Calculated properties

Ca$_{2}$Ir$_{2}$P (calcium iridium phosphide) (C2/c) was studied in r2SCAN, where its number of 5d electrons per iridium atom in filled states equals 8.3, its occupied Ir 5d band centre relative to E$_{F}$ equals -2.74 eV, its number of 3p electrons per phosphorus atom in filled states equals 3.7 and its occupied P 3p band centre relative to E$_{F}$ equals -4.95 eV.

Within r2SCAN+rVV10, C$_{12}$H$_{16}$Cl$_{2}$O$_{3}$S (P$\bar{1}$) is found to have a number of 2p electrons per carbon atom in filled states of 2.9, a centroid of the occupied C 2p PDOS (E$_{VBM}$ = 0) of -4.18 eV, a number of 1s electrons per hydrogen atom in filled states of 0.7, a centroid of the occupied H 1s PDOS (E$_{VBM}$ = 0) of -4.71 eV, a number of 2p electrons per oxygen atom in filled states of 4.7 and a centroid of the occupied O 2p PDOS (E$_{VBM}$ = 0) of -3.32 eV.

Within r2SCAN+rVV10, Se$_{2}$S (C2) is found to have a number of 4p electrons per selenium atom in filled states of 4.0, a centroid of the occupied Se 4p PDOS (E$_{VBM}$ = 0) of -3.29 eV, a number of 3p electrons per sulfur atom in filled states of 4.2 and a centroid of the occupied S 3p PDOS (E$_{VBM}$ = 0) of -3.60 eV.

BaAgCuCl$_{5}$ (barium silver copper chloride) (C2/c) was studied in r2SCAN+U+rVV10, where its number of 3p electrons per chlorine atom in filled states equals 5.6 and its occupied Cl 3p band centre relative to E$_{F}$ equals -3.04 eV.

Within r2SCAN, Na$_{2}$Al$_{2}$SnS$_{6}$ (sodium aluminum tin sulfide) (C2/m) is found to have a number of 3p electrons per aluminum atom in filled states of 1.7, a number of 5s electrons per tin atom in filled states of 1.1, a centroid of the occupied Sn 5s PDOS (E$_{VBM}$ = 0) of -7.53 eV, a number of 5p electrons per tin atom in filled states of 2.0, a number of 3p electrons per sulfur atom in filled states of 4.8 and a centroid of the occupied S 3p PDOS (E$_{VBM}$ = 0) of -1.98 eV.

Ac$_{2}$Fe$_{3}$CoSi$_{4}$ (actinium iron cobalt silicide) (P$\bar{4}$m2) was studied in r2SCAN, where its number of 6d electrons per actinium atom in filled states equals 2.4, its occupied Ac 6d band centre relative to E$_{F}$ equals -3.14 eV, its number of 5f electrons per actinium atom in filled states equals 0.5, its occupied Ac 5f band centre relative to E$_{F}$ equals -3.26 eV, its number of 3d electrons per iron atom in filled states equals 6.8 and its occupied Fe 3d band centre relative to E$_{F}$ equals -2.27 eV.

Within r2SCAN, intermetallic Ti$_{4}$Ni$_{15}$Ga (P4/mmm) is found to have a number of 3d electrons per titanium atom in filled states of 3.0, an occupied Ti 3d band centre relative to E$_{F}$ of -2.85 eV, a number of 3d electrons per nickel atom in filled states of 8.9, an occupied Ni 3d band centre relative to E$_{F}$ of -2.13 eV, a number of 4s electrons per gallium atom in filled states of 1.3 and an occupied Ga 4s band centre relative to E$_{F}$ of -7.43 eV.

Ag$_{3}$MnCl$_{7}$ (silver manganese chloride) (Cm) was studied in r2SCAN+U+rVV10, where its number of 4d electrons per silver atom in filled states equals 9.7, its occupied Ag 4d band centre relative to E$_{F}$ equals -2.43 eV, its number of 3d electrons per manganese atom in filled states equals 5.1, its occupied Mn 3d band centre relative to E$_{F}$ equals -4.01 eV, its number of 3p electrons per chlorine atom in filled states equals 5.5 and its occupied Cl 3p band centre relative to E$_{F}$ equals -2.62 eV.